First-principles data

At the r²SCAN molecular dynamics level, the recoil ejection of GeCl from the surface of Si0.5Ge0.5(100)-(2×1) with one H on each dimer atom, then H replaced by Cl at 6.5 per nm² (single trajectory, recoil energy 7.902 eV, whole GeCl group kicked along the outward surface normal, 3 Ge–Si bonds to the surface, group's Ge atom 2.09 Å below the topmost atom, 1.22 nm² cell, 0 K) shows a restoring force on GeCl at 163.43 fs of 0.78 eV/Å and a restoring force on GeCl at 211.13 fs of 0.49 eV/Å.